glassy Ca₀.₁Mg₀.₁Si₀.₂O₀.₆, iron-on-magnesium substitution (FeMg), site-to-site average by HSE06 (remark: this method failed its lab check; a learned potential made the glass; HSE06 spreads holes too much in silica; the carrier often lies away from the defect) → (2+/1+) level relative to the valence band maximum 0.24 eV, (2+/1+) level's depth below the conduction band minimum 5.49 eV